formula; symmetry; theory; result
CuFe₂Rh₃S₈; R3m; DFT-r2SCAN; "root-mean-square displacement of Cu along one axis at 298 K 0.093 Å; root-mean-square displacement of Fe along one axis at 298 K 0.088 Å; root-mean-square displacement of Rh along one axis at 298 K 0.067 Å; root-mean-square displacement of S along one axis at 298 K 0.077 Å"
Y₅Ni₂Bi; I4/mcm; DFT-r2SCAN; "root-mean-square displacement of Y along one axis at 298 K 0.123 Å; root-mean-square displacement of Ni along one axis at 298 K 0.119 Å; root-mean-square displacement of Bi along one axis at 298 K 0.103 Å"
Cu₇Al; Fm3̄m; DFT-r2SCAN; "root-mean-square displacement of Cu along one axis at 298 K 0.083 Å; root-mean-square displacement of Al along one axis at 298 K 0.079 Å"
Rb₃Mn₂Br₂Cl₅; I4/mmm; r2SCAN+U+rVV10; "root-mean-square displacement of Rb along one axis at 298 K 0.157 Å; root-mean-square displacement of Mn along one axis at 298 K 0.112 Å; root-mean-square displacement of Br along one axis at 298 K 0.153 Å; root-mean-square displacement of Cl along one axis at 298 K 0.147 Å"